compound; symmetry; case; theory; remark; result
Pd2Si; P-62m; Cl trapped at a vacancy of Pd, the lowest of the inequivalent Pd sites, Cl next to 6 Pd and 5 Si, host Si displaced off the lattice sites, including the vacancy's formation, Cl taken from Cl2 gas, removed Pd referred to the pure element; r2SCAN+rVV10 on rescaled r2SCAN geometries; not checked against measurements; "E_sol (no ZPE) 2.37 eV; zero-point-corrected dissolution energy (zero-point term from r²SCAN) 2.38 eV"
silicon nitride; -; nitrogen recoil atom, β-Si3N4 structure, on a threefold axis, 3-fold coordinated by Si, 182-atom supercell at 0 K, PKA direction [-0.96 1 -0.04 0.97], 15° from the nearest bond direction, impact parameter 0.5 Å with the Si atom 1.7 Å ahead, single trajectory at a PKA energy of 42.8 eV; PBEsol on r2SCAN geometries; not checked against measurements; stored defect energy after relaxation 8.11 eV
non-crystalline Ga-Zn oxide of metal composition Ga:Zn = 2:1; -; "Ga atom (neighbours O at 1.80, 1.87 and 1.90 Å; H at 1.60 Å; nearest metal Ga at 2.83 Å; 1.6 Å from the defect) at an O vacancy holding one H (charge +1; as H on metal; the missing O was bonded to 2 Ga and 2 Zn; nearest metals Ga at 1.7 Å, Ga at 2.2 Å, Zn at 2.5 Å, Zn at 2.5 Å and Zn at 2.9 Å)"; r2SCAN ΔSCF; "not checked against measurements; a learned potential made the glass; without the cell's charged background, about 0.2 eV higher per unit of positive charge"; XPS chemical shift ΔE_b of the Ga 2p level relative to its mean in the defect-free film 0.13 eV
gas-phase ligand metathesis of allyl(cyclopentadienyl)nickel with SiCl(CH3)3 giving chloro(cyclopentadienyl)nickel and Si(CH2CHCH2)(CH3)3; -; -; transition-state theory with Eckart tunneling on PBE0-D3(BJ)//ωB97X-D3(BJ); "not checked against measurements; needs a change of spin, so may be far slower; a path in another spin may be far faster"; "log10 of the HPL rate coefficient (cm³ molecule⁻¹ s⁻¹) on the triplet PES at 100 °C -34.6; log10 of the HPL rate coefficient (cm³ molecule⁻¹ s⁻¹) on the triplet PES at 200 °C -30.4; log10 of the HPL rate coefficient (cm³ molecule⁻¹ s⁻¹) on the triplet PES at 300 °C -27.6; log10 of the HPL rate coefficient (cm³ molecule⁻¹ s⁻¹) on the triplet PES at 400 °C -25.7"
gallium nitride; P63mc, No. 186; Ni interstitial at a perfect basal screw dislocation, Burgers vector 1/3⟨11-20⟩, line along ⟨11-20⟩, core structure: shuffle set, in the middle of a six-membered ring, one defect per 12.7 Å of line; HSE06 on r2SCAN geometries; not checked against measurements; "equilibrium charge state q at the dislocation core for E_F = E_VBM + E_g/2 1 e; equilibrium charge state q in the bulk for E_F = E_VBM + E_g/2 1 e; ε(+2/+1) − E_VBM,bulk at the core 0.95 eV; ε(+1/0) − E_VBM,bulk at the core 2.03 eV; Fermi level above the bulk VBM at which the defect in the bulk changes between charge states +2 and +1 1.29 eV; Fermi level above the bulk VBM at which the defect in the bulk changes between charge states +1 and 0 2.36 eV"
Si-Si bond cleavage in SiH(SiH3)2-SiH3 (a cluster model of silicon) by OH⁻ in aqueous solution; -; 3 additional explicit water molecules, 1 M etchant, associative mechanism; r2SCAN-D4/SMD//B3LYP-D4; this method missed its lab check; "Gibbs free energy barrier at 25 °C (largest rise from the reactants or any preceding minimum) 58.8 kJ mol⁻¹; log₁₀(k_TST/s⁻¹) per bond (25 °C, [etchant] = 1 M) 2.5"
baddeleyite-type hafnium oxide; -; Ba(Hf)-C(O) pair, charge +1, spin 1/2, on the O site with 3 Hf at a mean 2.08 Å, about C1 symmetry, nucleus: O with 1 C at 1.40 Å and 3 Hf at 2.23 to 2.40 Å, 1.4 Å from the atom with the most spin; HSE06; this charge is never the stable one; local p-channel spin population (PAW-sphere projection) 0.068 electrons
SnO2; P42/mnm; rutile-type structure, in tension along [110], other stresses relaxed; HSE06 on r2SCAN geometries; "past the first instability in r2SCAN; on a coarse k-mesh that may miss the band edges"; bandgap at the r2SCAN peak stress 2.22 eV
reaction Ni(iPr-dad)* → Ni(CH3CH(CH3)NCHCHNC(CH3)CH3)* + H* on Al-terminated Ni2Al3(10-11); -; iPr-dad: 1,4-diisopropyl-1,4-diazabutadiene; rev-vdW-DF2; this method puts whole depositions too far uphill; ΔE_rxn (species adsorbed separately) 0.18 eV
clean Ge(100)-p(2×2) buckled-dimer surface after addition of 12.5 F atoms per nm²; -; recoil ejection of GeF from the surface, one trajectory at a recoil energy of 5.754 eV, collective outward-normal kick to GeF, 2 Ge-Ge and 2 Ge-F surface bonds, Ge 1.73 Å below the highest atom, 1.28 nm² cell, 0 K; r2SCAN molecular dynamics; -; "maximum magnitude of the restoring force acting on the outgoing GeF 3.32 eV/Å; GeF rise at max. force 0.61 Å; polar ejection angle θ of GeF at the moment of escape 0 degrees; in-plane centre-of-mass kinetic energy of the GeF group as it comes free 0.00 eV; rovibrational kinetic energy of GeF as it clears the surface 0.00 eV; E_kin of the slab at the instant the ejected GeF clears the surface 0.67 eV"
diffusion of the interstitial O along the coincidence interface of tetragonal MoSi2(110) with Ti-terminated TiN(111); -; lattices matched 4:9 by surface cells, in-plane rotation 0.1°, TiN lattice strained to fit by 0.9% and 0.6%; r2SCAN; "this method missed its lab check; an idealized interface"; "migration barrier along [-111] 1.72 eV; migration energy barrier for the in-plane direction perpendicular to [-111] 1.72 eV; lowest-direction migration energy relative to bulk 0.86 eV; migration barrier in the easiest direction minus the bulk's, plus the segregation energy -3.01 eV"
gaseous AlCl2(AsH3); -; name: (arsine)dichloroaluminium; G0W0@ωB97X-D3(BJ)//ωB97X-D3(BJ); not checked against measurements; "ionization energy of occupied level 1, counted from the highest, degenerate levels grouped 7.7 eV; ionization energy of occupied level 2, counted from the highest, degenerate levels grouped 11.0 eV; ionization energy of occupied level 3, counted from the highest, degenerate levels grouped 11.2 eV; ionization energy of occupied level 4, counted from the highest, degenerate levels grouped 11.5 eV; ionization energy of occupied level 5, counted from the highest, degenerate levels grouped 11.9 eV; ionization energy of occupied level 6, counted from the highest, degenerate levels grouped 12.7 eV"
amorphous InGaZnO4 with 6.9 OH per nm²; -; "surface O atom (bonded to Ga and In, and to Ta of the adsorbate; 0.4 Å below the adsorbate-free surface's top heavy atom) beside the adsorbed product of the step O-Ta(NMe2)4* + H2O → O-Ta(NMe2)3(OH)* + HNMe2 (earlier: Ta(NMe2)5 binds at O-H and loses NMe2 as HNMe2), coverage 0.86 per nm²"; r2SCAN+rVV10; "one small patch, and a learned potential made the glass; the surface is metastable, as it has a lower form; the product may have lower forms"; "bond length d(O-Ga) 1.96 Å; bond length d(O-In) 2.11 Å; O(surface)-Ta(adsorbate) bond distance 2.04 Å"
the gas-phase protolysis TaFI4 + HF → TaF2I3 + HI; -; -; ωB97X-D3(BJ); -; "r(Ta–F) for the bond formed in the first product 1.87 Å; Mayer bond order of the new Ta-F bond in the first product 1.07; charge on Ta in the first product from Hirshfeld population analysis 0.54 e; H-I bond length in the second product (bond formed by the reaction) 1.61 Å; H-I Mayer BO (bond formed, product 2) 0.99"
zirconium carbide; Fm-3m, No. 225; pure shear stress on the (001) plane in the [110] direction; RPBE; the same calculation in r2SCAN missed its lab check; τ_ideal (true shear stress, first peak) 25.9 GPa
yttrium at the Σ5 (210)[001] symmetric tilt grain boundary in bcc molybdenum; -; solute concentration at the boundary of 1 atom/0.89 nm²; RPBE; only its sign in r2SCAN was checked against measurements; change in ideal work of separation per segregant atom, Rice-Wang thermodynamic model, segregant remaining at its as-fractured site (negative if embrittling) -0.85 eV
cubic SrTiO3 (Pm-3m) with F on 2.08% of the O sites (1.0×10²¹ cm⁻³); -; periodic array of neutral dopants, at the undoped r2SCAN lattice; r2SCAN; "the same calculation in HSE06 missed its lab check; forms that distort the whole host were lower"; [m_opt(SOC) − m_opt(no SOC)]/m_opt(no SOC) for the rigid-band pristine host with the same number of electrons 1 %
chlorine-terminated Ge(001)-2×1 surface; -; neutral N atom on Ge's site, 1.28 nm² supercell; r2SCAN+rVV10; includes a rearrangement of the surface; "d_mean of the N–host bonds, N in the 2nd atomic layer 1.95 Å; mean nearest-neighbour N–host distance in the third atomic layer, between dimer rows 1.97 Å; mean N–host bond distance at a fourth-layer site between the dimer rows 1.97 Å"
bixbyite indium oxide; Ia-3, No. 206; N(O)-Ti(In) pair, C1-symmetric defect with net charge 0; HSE06 at r2SCAN's lattice; the structure may be metastable in r2SCAN; bond length r(N–Ti) in the defect centre 1.842 Å
gas-phase dissociation MgH(NEt2) → MgH + NEt2; -; -; B2GP-PLYP-D3(BJ)//ωB97X-D3(BJ); not checked against measurements; bond dissociation energy at 0 K 3.07 eV
surface reaction in which adsorbed Ir(hfac) on Ir(100) splits into Ir* and hfac*; -; hfac: hexafluoroacetylacetonate; harmonic transition-state theory on rev-vdW-DF2; "this method missed its lab check on barriers; an earlier saddle may be higher; no saddle was found on the path"; "200 °C forward rate constant, log10(k/s⁻¹) 5.4; 300 °C forward rate constant, log10(k/s⁻¹) 6.9; 400 °C forward rate constant, log10(k/s⁻¹) 8.0; log10 of the reverse reaction rate per site in s⁻¹ at unit coverages and 300 °C 5.2"
titanium trialuminide; I4/mmm, No. 139; D0₂₂, ideal tension in [001], relaxed transverse and shear stresses; r2SCAN; -; initial modulus of elasticity 222 GPa
niobium nitride; P-6m2, No. 187; Zn(N); optB86b-vdW on r2SCAN geometries; not checked against measurements; solution energy of Zn relative to bulk Zn and N2 8.50 eV
SiCl(CH3)3* dissociation into SiCl(CH3)2* and CH3* on Ni(111); -; -; harmonic transition-state theory on RPBE//rev-vdW-DF2; a lower path, on which other bonds change too, may exist; "log10 of the reverse reaction rate per site in s⁻¹ at unit coverages and 300 °C -3.4; log10 of the reactive sticking coefficient at 300 °C -23.8"